{"formula": "amorphous AlOF", "case": "ligand transfer F* + Ga(NMe2)3 → NMe2* + GaF(NMe2)2, which hands NMe2 to a top Al atom (originally bonded to 4 F and 2 O), 1.39 nm² slab cell", "xc": "transition-state theory on rev-vdW-DF2//r2SCAN+rVV10", "remark": "r2SCAN+rVV10 missed its lab check on barriers; a higher saddle may lie on the way; a lower path may exist; one site of one small amorphous model; the barrier may be largely the molecule's release from another site; the starting site has a lower form", "log10 of the first-order rate constant in s⁻¹ for reaction of the adsorbed reactant at 150 °C": -27.1, "log10 of the first-order rate constant in s⁻¹ for reaction of the adsorbed reactant at 250 °C": -19.8, "log10 of the first-order rate constant in s⁻¹ for reaction of the adsorbed reactant at 350 °C": -14.7}
{"formula": "α-cristobalite SiO2(101) with a single-silanol density of 4.9 nm⁻²", "case": "reaction O-BF2* + H2O → O-BF(OH)* + HF (co-reactant's ligand exchange; following O-H* + BF3 → O-BF2* + HF; the grafted B is bonded to one O of the surface), A_cell = 1.63 nm²", "xc": "transition-state theory on rev-vdW-DF2//r2SCAN+rVV10", "remark": "r2SCAN+rVV10 missed its lab check on barriers; the products lie above the transition state", "log10 of the first-order rate constant in s⁻¹ for barrier crossing from the adsorbed state at 300 °C": 7.0, "log10 of the first-order rate constant in s⁻¹ for barrier crossing from the adsorbed state at 400 °C": 7.8}
{"formula": "Si0.5Ge0.5(100)-(2×1), with one H on each dimer atom", "case": "etch step (*Ge)(*Si)(*SiH)GeF + HF(g) + H2O(g) → (*Ge)(*Si)GeF2 + *SiH2 + H2O(g) (HF breaking the Ge-Si dimer bond, with H2O as the proton's relay), at the Ge that starts bonded to F at 1.77, Si at 2.40, Si at 2.46 and Ge at 2.44 Å, whose 2.46 Å bond breaks, 1.22 nm² cell", "xc": "transition-state theory on rev-vdW-DF2//r2SCAN+rVV10", "remark": "r2SCAN+rVV10 missed its lab check on barriers; one random arrangement of the alloy", "base-10 logarithm of the first-order rate constant in s⁻¹ for reaction of the adsorbed reactant at 25 °C": -10.3, "base-10 logarithm of the first-order rate constant in s⁻¹ for reaction of the adsorbed reactant at 250 °C": -0.7, "base-10 logarithm of the first-order rate constant in s⁻¹ for reaction of the adsorbed reactant at 600 °C": 4.3}
{"formula": "GaF3(01-12) slab at its fivefold-coordinated site", "case": "ligand transfer F* + Hhfac → hfac* + HF, which hands hfac to a top Ga atom (originally bonded to 5 F), 2.01 nm² slab cell", "xc": "transition-state theory on ωB97M-V//r2SCAN+rVV10", "remark": "r2SCAN+rVV10 missed its lab check on barriers; a lower path may exist", "log10 of the first-order rate constant in s⁻¹ for reaction of the adsorbed reactant at 150 °C": -6.0, "log10 of the first-order rate constant in s⁻¹ for reaction of the adsorbed reactant at 250 °C": -2.4, "log10 of the first-order rate constant in s⁻¹ for reaction of the adsorbed reactant at 350 °C": 0.1}
{"formula": "amorphous Ta2O5 with a surface OH density of 4.7 nm⁻²", "case": "reaction O-TiCl3* + H2O → O-TiCl2(OH)* + HCl (co-reactant's ligand exchange; following O-H* + TiCl4 → O-TiCl3* + HCl; the grafted Ti is bonded to two O and one OH of the surface), A_cell = 1.27 nm²", "xc": "transition-state theory on HSE06-D3(BJ)//r2SCAN+rVV10", "remark": "r2SCAN+rVV10 missed its lab check on barriers; a higher saddle may lie on the way; one patch of a glass that a learned potential made; the barrier may be largely the molecule's release from another site; the products lie above the transition state", "log10 of the first-order rate constant in s⁻¹ for barrier crossing from the adsorbed state at 400 °C": 5.3}
{"formula": "(0001) surface of GaN with an F : top-Ga ratio of 3 : 4", "case": "ligand transfer F* + SiHCl(CH3)2 → Cl* + SiHF(CH3)2, which hands Cl to a top Ga atom (originally bonded to 3 N and 3 F), 1.40 nm² slab cell", "xc": "transition-state theory on ωB97M-V//r2SCAN+rVV10", "remark": "r2SCAN+rVV10 missed its lab check on barriers; a barrierless path may exist; a higher saddle may lie on the way; the polar slab has an unscreened field; the products lie above the transition state", "log10 of the first-order rate constant in s⁻¹ for reaction of the adsorbed reactant at 150 °C": 7.4, "log10 of the first-order rate constant in s⁻¹ for reaction of the adsorbed reactant at 250 °C": 8.3, "log10 of the first-order rate constant in s⁻¹ for reaction of the adsorbed reactant at 350 °C": 8.9}
{"formula": "otherwise H-terminated Si(001)-(2×1)", "case": "reaction CH3* + H* → CH4(g) (recombinative desorption) at facing atoms of two dimer rows (Si-CH3 and Si-H), A_cell = 2.36 nm²", "xc": "transition-state theory on HSE06-D3(BJ)//r2SCAN+rVV10", "remark": "r2SCAN+rVV10 missed its lab check on barriers", "barrier-crossing rate constant at 400 °C expressed as log10(k/s⁻¹)": -9.4, "barrier-crossing rate constant at 600 °C expressed as log10(k/s⁻¹)": -4.3, "barrier-crossing rate constant at 800 °C expressed as log10(k/s⁻¹)": -1.1, "barrier-crossing rate constant at 1000 °C expressed as log10(k/s⁻¹)": 1.1}
{"formula": "hydrogen-passivated Ge(100)-2×1 surface with one hydrogen atom on each dimer atom", "case": "etch step (*Ge)2(*GeH)GeH + HF(g) → (*Ge)2GeHF + *GeH2 (HF breaking the Ge-Ge dimer bond), A_cell = 1.28 nm²", "xc": "transition-state theory on r2SCAN+rVV10", "remark": "this method missed its lab check on barriers", "base-10 logarithm of the first-order rate constant in s⁻¹ for reaction of the adsorbed reactant at 25 °C": -11.3, "base-10 logarithm of the first-order rate constant in s⁻¹ for reaction of the adsorbed reactant at 250 °C": -1.2}